Within PBE+D4, a 2D slab of indium monotelluride (InTe) (remark: doubtful) is found to have a hole mass (harmonic mean over directions) of 2.494 m_e.
Rb2SrPbBr6 [P2_1/c] was studied in LDA, where its hole mass (harmonic mean over directions) equals 0.500 m_e.
zinc metasilicate (ZnSiO3) [Cm] (-2% uniaxial strain along [001]) was studied in PBE+D3 (remark: doubtful), where its hole mass (harmonic mean over directions) equals 1.397 m_e.
A 2D slab of ordered Cd0.5Zn0.5I2 was studied in LDA+U, where its hole mass (harmonic mean over directions) equals 0.500 m_e.
rock-salt calcium sulphide (at 0.5 GPa) was studied in LDA, where its hole mass (harmonic mean over directions) equals 0.462 m_e.
Within LDA, cesium sodium indium chloride (Cs2NaInCl6) [P4/mmm] (at 8 GPa) (remark: doubtful) is found to have a hole mass (harmonic mean over directions) of 1.403 m_e.
Within r²SCAN, a 2D slab of ordered Sb2Se1.5Te1.5 (+3% biaxial strain in its plane) (remark: doubtful) is found to have a hole mass (harmonic mean over directions) of 1.019 m_e.
HfO2 [Pca21] (+3% biaxial strain in the (001) plane, other dimensions held) was studied in SCAN, where its hole mass (harmonic mean over directions) equals 2.168 m_e, its energy relative to the unstrained cell equals 26.61 meV/atom and its mean in-plane stress, positive in tension equals 11.24 GPa.
Cs2CdPbBr6 [Fm-3m] (-2% biaxial strain in the (001) plane) was studied in PBE+D3(BJ), where its hole mass (harmonic mean over directions) equals 0.496 m_e, its energy relative to the unstrained cell equals 5.535 meV/atom and its mean in-plane stress, positive in tension equals -1.234 GPa.
Within PBE, CsNaHI [P4mm] (remark: doubtful) is found to have a hole mass (harmonic mean over directions) of 2.074 m_e.
Within r²SCAN, LaYSc2O6 [P-3m1] is found to have a hole mass (harmonic mean over directions) of 1.645 m_e.
Within PBEsol, Ca5As3H [P6_3/mcm] (-1% biaxial strain in the (0001) plane) is found to have a hole mass (harmonic mean over directions) of 0.163 m_e, an energy relative to the unstrained cell of 2.174 meV/atom and a mean in-plane stress, positive in tension of -1.518 GPa.
Within mBJ, SnC2O6 [C2] is found to have a hole mass (harmonic mean over directions) of 2.352 m_e.
Within PBEsol, MgCd2ZnS4 [R3m] is found to have a hole mass (harmonic mean over directions) of 0.394 m_e, a shear modulus (Hill average) of 19.89 GPa, a Young's modulus (Hill average) of 54.01 GPa, an elastic constant C11 of 94.34 GPa and an elastic constant C12 of 48.08 GPa.
Pb4SSe2Te [Pmm2] (-4.5% biaxial strain in the (001) plane) was studied in rev-vdW-DF2 (remark: doubtful), where its hole mass (harmonic mean over directions) equals 0.185 m_e.
TaVNb2O10 [Cm] was studied in PBEsol, where its hole mass (harmonic mean over directions) equals 2.990 m_e.
GaAlN2 [P3m1] (+1.6% biaxial strain in the (0001) plane) was studied in PBEsol, where its hole mass (harmonic mean over directions) equals 0.555 m_e, its energy relative to the unstrained cell equals 7.316 meV/atom and its mean in-plane stress, positive in tension equals 6.682 GPa.
A 2D slab of HAlO2 (+1.2% uniaxial strain in its plane, at right angles to a shortest lattice vector) was studied in revPBE, where its hole mass (harmonic mean over directions) equals 0.787 m_e, its energy relative to the unstrained cell equals 0.862 meV/atom and its uniaxial stress, positive in tension equals 1.699 N/m.
Mo4SSe5Te2 [Pm] was studied in PBE+D3(BJ), where its hole mass (harmonic mean over directions) equals 1.152 m_e.
Al2TeSe [R3m] was studied in PBE+D3(BJ), where its hole mass (harmonic mean over directions) equals 0.342 m_e, its shear modulus (Hill average) equals 17.76 GPa, its Young's modulus (Hill average) equals 43.98 GPa, its elastic constant C11 equals 81.42 GPa and its elastic constant C12 equals 20.91 GPa.
Within r²SCAN, ordered In0.25Ga0.75N [P3m1] is found to have a hole mass (harmonic mean over directions) of 0.473 m_e.
Sr2ZrSnO6 [I4/m] was studied in LAK (remark: doubtful), where its hole mass (harmonic mean over directions) equals 2.400 m_e.
Within PBE+D3, ordered CdSe0.25Te0.75 [I-42m] (on the lattice of Hg4SeTe3) is found to have a hole mass (harmonic mean over directions) of 0.136 m_e.
TiSiC2 [P3m1] was studied in optB88-vdW, where its hole mass (harmonic mean over directions) equals 3.654 m_e.
WMoSe3Te [P3m1] (-1.6% uniaxial strain along [0001]) was studied in PBE+D3(BJ), where its hole mass (harmonic mean over directions) equals 0.940 m_e, its energy relative to the unstrained cell equals 1.327 meV/atom and its uniaxial stress, positive in tension equals -1.227 GPa.
Within PBE, pyrochlore cadmium pyroantimonate (remark: doubtful) is found to have a hole mass (harmonic mean over directions) of 2.974 m_e.
Within LDA, MgZn3O4 [P3m1] (-0.8% uniaxial strain along [1-100]) is found to have a hole mass (harmonic mean over directions) of 0.666 m_e, an energy relative to the unstrained cell of 0.314 meV/atom and a uniaxial stress, positive in tension of -0.993 GPa.
Within LDA, CdSnSi2O7 [C2] is found to have a hole mass (harmonic mean over directions) of 1.971 m_e.
PdBr2 [C2/c] was studied in LDA, where its hole mass (harmonic mean over directions) equals 1.350 m_e.
Within PW91, R-Nb2O5 [C2/m] (+2% uniaxial strain along [100], other dimensions held) is found to have a hole mass (harmonic mean over directions) of 2.134 m_e, an energy relative to the unstrained cell of 4.350 meV/atom and a uniaxial stress, positive in tension of 5.075 GPa.
Li8HfO6 [R-3] was studied in PBE+U, where its hole mass (harmonic mean over directions) equals 1.196 m_e.
Within LDA, fresnoite (Ba2TiSi2O8) (remark: doubtful) is found to have a hole mass (harmonic mean over directions) of 2.012 m_e.